First-principles data

Formula; Space group; Method; Heat of formation [eV per atom]
T′-PdLa₂O₄; -; DFT-PBE; -2.6
BeGeS₃; P2₁; DFT-r2SCAN; -0.7